DFT results

formula  space group  case  theory  remark  surface formation energy [J/m2]
TaNbC  P3m1  (11-20) surface, 6.2 Å film  PET-MAD-S 1.6 (machine-learned potential)  -  3.59
AuSn$_{3}$  No. 123  (110) surface, 4.2 Å thin film  LDA  doubtful: it includes the strain energy of another functional's geometry  0.66